Calculated properties

Crystal  Space group  Case  Theory  Result  measured
Cs6AuCuO2  P-6m2  -  DFT (PBEsol)  computed minimum vertical band gap 1.561 eV  -
orthorhombic Mg3Ti2O7  Cmc21, orthorhombic  (001) in-plane biaxial strain of +2.4%  rigid-ion Morse (force field)  average volume per atom 11 Å³/atom  -
monoclinic ScInN2  C2/m, monoclinic  -  DFT (PBEsol)  lowest ω_opt(Γ) (< 0 if imaginary) 124.3 1/cm; one-third of the trace of the high-frequency dielectric tensor 9.572; polarization-averaged long-wavelength refractive index 3.094  -
trigonal InGaNSb  P3m1, trigonal  -  DFT (PBE)  average volume per atom 21 Å³/atom  -
lead selenide  -  2D form, uniaxial strain ε_yy = -0.5%, y in-plane and ⊥ shortest lattice vector  DFT (PBEsol)  E_vac − E_CBM 3.3 eV  -
NaFeO2  C2/m  +1.6% biaxial strain in the (100) plane  DFT (PBE)  lattice constant a 5.334 Å; b 3.073 Å; c 5.757 Å; crystallographic density D_x 4.132 g/cm^3; mean nearest-neighbour distance 2.152 Å; shortest Na–neighbor distance in the first coordination shell 2.401 Å  unstrained NaFeO2 (phase not stated): density 4.05 g/cm³
Cs2Ni3P2I2  Fmm2  at 2 GPa  DFT-LDA  hole effective mass (harmonic mean over directions) 2.771 m_e  -
BiScO3  R3c  -1.5% biaxial strain in the (0001) plane  DFT (PBE)  electron effective mass 0.72 m_e  -